Ta(NMe2)5 adsorbed on Ir(111), with a quarter layer of O in fcc hollows (2×2) (associative (non-dissociative) adsorption at 0.98 nm⁻²) was studied in r2SCAN+rVV10 (remark: at best metastable, as a reacted form is lower in r2SCAN+rVV10), where its q_ads (Bader, net) equals 0.49 e and its change in surface work function due to the adsorbate equals -2.16 eV.

EtSH adsorbed on Ru(0001), with a quarter layer of O in hcp hollows (2×2) (associative (non-dissociative) adsorption at 0.99 nm⁻²) was studied in r2SCAN+rVV10, where its q_ads (Bader, net) equals 0.15 e and its change in surface work function due to the adsorbate equals -0.95 eV.

Within r2SCAN+rVV10, Hf(NEtMe)4 adsorbed on amorphous SiO2 with 4.1 F per nm² (associative (non-dissociative) adsorption at 0.69 nm⁻²) (remark: one small patch, and a learned potential made the glass; the surface is metastable, as it has a lower form) is found to have a q_ads (Bader, net) of 0.10 e and a vacuum level shift upon adsorption of -0.99 eV.

the cyclo[CCHCHCHCH] surface species on rhodium (211) was studied in rev-vdW-DF2, where its total net Bader charge summed over the adsorbate atoms equals -0.36 e, its ΔΦ_ads at an area of 1.07 nm² per adsorbate equals -0.55 eV and its highest harmonic vibrational frequency of the adsorbate equals 3061 cm-1.